First-principles data

Calculations on LiNi intermetallic [P-6m2, hexagonal] with DFT-PBEsol yield a shear elastic modulus of 41 GPa and a Young's modulus of 109 GPa.